Crystal	Symmetry	System	Theory	Remark	Result
bare Co(0001)	-	reaction C6H6N* + H2 → aniline + H* at a full inhibitor layer of aniline (bound by aniline → C6H6N* + ½ H2; 2.0 per nm²), 1.47 nm² cell	r2SCAN+rVV10	-	lower bound on the imaginary frequency of the transition state 891 cm^-1; zero-point correction to the TS energy referenced to the separated reactants 0.09 eV
gaseous MnMe	-	name: methylmanganese	B2GP-PLYP-D3(BJ)//ωB97X-D3(BJ)	not checked against measurements	vertical detachment energy of the anion 0.78 eV
hydroxyl-covered monoclinic ZrO$_{2}$($\bar{1}$11) with a bridging OH density of 4.5 × 10¹⁴ cm⁻²	-	surface O atom (bonded to H and Zr, and to C of the adsorbate; 0.7 Å above the adsorbate-free surface's top heavy atom) beside intact adsorbed acetylacetone (enol), adsorption density 0.75 nm⁻²	r2SCAN on r2SCAN+rVV10 geometries	at best metastable, as a reacted form is lower; a bond of the surface opens	Bader effective charge of oxygen in the ground state -1.23 e; q$_{Bader}$(O) with the core hole (hole charge included) -0.97 e
YMgPd	P$\bar{6}$2m	r²SCAN geometry	PBEsol + Boltzmann transport with a constant mean free path	not checked against measurements	transverse orbital magnetoresistance Δρ/ρ at Bλ = 100 T nm (averaged over three axes) 3.7 %; transverse orbital magnetoresistance Δρ/ρ at Bλ = 1000 T nm (averaged over three axes) 69 %; orbital magnetoresistance with field parallel to current (average of three axes, B times mean free path = 100 T nm) 2.2 %; orbital magnetoresistance with field parallel to current (average of three axes, B times mean free path = 1000 T nm) 31 %